First-principles data

trigonal As2CaO6 [P-31m, no. 162], interstitial H atom (H_i); the study of a defect in DD-RSH-CAM (with r2SCAN+rVV10's lattice and size correction); interstitial hydrogen's donor level below the conduction-band bottom, by DD-RSH-CAM 1.90 eV; defect's acceptor level by DD-RSH-CAM, above the valence-band top 6.06 eV; defect's deepest level by DD-RSH-CAM, from the nearer band edge 1.90 eV; formation energy of interstitial H⁺ at the valence-band top, from H2 gas, by DD-RSH-CAM -3.92 eV
orthorhombic Na2GeO3 (sodium metagermanate) [Cmc21, no. 36], interstitial H atom (H_i); the study of a defect in DD-RSH-CAM (with r2SCAN's lattice and size correction); interstitial hydrogen's donor level below the conduction-band bottom, by DD-RSH-CAM 1.70 eV; defect's acceptor level by DD-RSH-CAM, above the valence-band top 6.19 eV; defect's deepest level by DD-RSH-CAM, from the nearer band edge 1.70 eV; formation energy of interstitial H⁺ at the valence-band top, from H2 gas, by DD-RSH-CAM -3.99 eV
orthorhombic indium aluminum oxide InAlO3 [Pnma, no. 62], interstitial H atom (H_i); the study of a defect in DD-RSH-CAM (on r2SCAN+rVV10's structures); interstitial hydrogen's donor level below the conduction-band bottom, by DD-RSH-CAM 0.20 eV; defect's acceptor level by DD-RSH-CAM, above the valence-band top 5.86 eV; defect's deepest level by DD-RSH-CAM, from the nearer band edge 0.20 eV
orthorhombic LiAsO3 (lithium metaarsenate) [Pnna, no. 52], interstitial H atom (H_i); the study of a defect in DD-RSH-CAM (with r2SCAN+rVV10's lattice and size correction); interstitial hydrogen's donor level below the conduction-band bottom, by DD-RSH-CAM 1.67 eV; defect's acceptor level by DD-RSH-CAM, above the valence-band top 4.86 eV; defect's deepest level by DD-RSH-CAM, from the nearer band edge 1.67 eV; formation energy of interstitial H⁺ at the valence-band top, from H2 gas, by DD-RSH-CAM -3.39 eV
orthorhombic Na6O12SbSr4Ta [F222, no. 22], interstitial H atom (H_i); the study of a defect in DD-RSH-CAM (on r2SCAN's structures); interstitial hydrogen's donor level below the conduction-band bottom, by DD-RSH-CAM 1.32 eV; defect's acceptor level by DD-RSH-CAM, above the valence-band top 5.23 eV; defect's deepest level by DD-RSH-CAM, from the nearer band edge 1.32 eV
rhombohedral scandium indium oxide ScInO3 [R-3, no. 148], interstitial H atom (H_i); the study of a defect in DD-RSH-CAM (with r2SCAN's lattice and size correction); interstitial hydrogen's donor level below the conduction-band bottom, by DD-RSH-CAM 0.90 eV; defect's acceptor level by DD-RSH-CAM, above the valence-band top 5.06 eV; defect's deepest level by DD-RSH-CAM, from the nearer band edge 0.90 eV; formation energy of interstitial H⁺ at the valence-band top, from H2 gas, by DD-RSH-CAM -2.91 eV
triclinic potassium tin oxide K2Sn3O7 [P-1, no. 2], interstitial H atom (H_i); the study of a defect in DD-RSH-CAM (with r2SCAN+rVV10's lattice and size correction); interstitial hydrogen's donor level below the conduction-band bottom, by DD-RSH-CAM 0.39 eV; defect's acceptor level by DD-RSH-CAM, above the valence-band top 5.96 eV; defect's deepest level by DD-RSH-CAM, from the nearer band edge 0.39 eV; formation energy of interstitial H⁺ at the valence-band top, from H2 gas, by DD-RSH-CAM -4.19 eV
Sr2CaSn2O7 [Cmc21], interstitial H; the study of a defect in DD-RSH-CAM (with r2SCAN+rVV10's lattice and size correction); interstitial hydrogen's donor level below the conduction-band bottom, by DD-RSH-CAM 1.04 eV; defect's acceptor level by DD-RSH-CAM, above the valence-band top 4.91 eV; defect's deepest level by DD-RSH-CAM, from the nearer band edge 1.04 eV; formation energy of interstitial H⁺ at the valence-band top, from H2 gas, by DD-RSH-CAM -3.14 eV